Simulation summary

Within HSE06, an O atom (bonded to 1 Si at 1.61 Å and 1 Al at 1.69 Å with an angle of 145°; 0.5 Å into the amorphous Al2O3 from the interface) in a stack of Al$_2$O$_3$/Si(001) (remark: one small model of the interface) is found to have a ground-state intrinsic atomic orbital (IAO) charge on the oxygen atom of -0.93 e.